First-principles data

intermetallic NbNi₄(0 0 1) surface in #74, 6.1 Å film / MGGAC / work function Φ: 4.8 eV
scandium copper telluride Sc₄CuTe in #11, Se_Te, 1 in 4 / r2SCAN / lattice parameter a: 5.713 angstrom / b lattice parameter: 6.004 angstrom / unit cell dimension c: 8.003 angstrom / ⟨d_NN⟩ (dopant site, 9-fold coordination): 2.981 angstrom / per-atom volume change ΔV/V_0: -1.842 %
silver tin chloride AgSnCl₃ in #148 / AM05 / average volume per atom: 27 Å³ per atom
BaCaCdPAs in #36 / PBEsol / directional harmonic mean hole mass ⟨1/m_h*⟩⁻¹: 0.285 m_0 / shear modulus (VRH average): 29.08 GPa / E_VRH: 72.29 GPa / ν_VRH: 0.243 / polycrystalline longitudinal sound velocity: 4.168 km s⁻¹ / aggregate shear-wave velocity V_S: 2.429 km s⁻¹
FeCu4S4 in I-42m, Sn substituting for Fe, 1 in 4 / LDA (remark: doubtful: it includes the strain energy of another functional's geometry) / energy of substitution: 2.1 eV
monoclinic GeO2 in P21/c, (001) surface, 4.4 Å film / r2SCAN+rVV10 (remark: doubtful: it includes the strain energy of another functional's geometry) / surface energy γ: 2.0 J m⁻²
sodium lithium iridium oxide Na₂Li₂IrO₄ in #12, neutral v_O (4-fold site), 27-atom cell, from the pure elements / HSE06 (remark: doubtful: it includes the strain energy of another functional's geometry) / formation energy: 3.6 eV
lanthanum iridium antimonide LaIrSb in #157, neutral Sb_Ir (next to 6 La and 3 Sb), 27-atom cell / r2SCAN / near-Fermi-level density of states (DOS, window half-width ≈ 0.4 eV): 0.438 states/eV per atom